Q: What does r2SCAN shifted to the HSE06 gap give for K3EuSb2O6 (space group P-3m1)?
A: The ordinary-ray index of refraction at a wavelength of 589 nm is 1.91 and the index of refraction along c at a wavelength of 589 nm is 1.80.

Q: What does r2SCAN shifted to the HSE06 gap give for Sr2PdO3 (space group Immm)?
A: The refractive index along the a axis at 589 nm is 2.08, the refractive index along the b axis at 589 nm is 2.30 and the index of refraction along c at a wavelength of 589 nm is 2.31.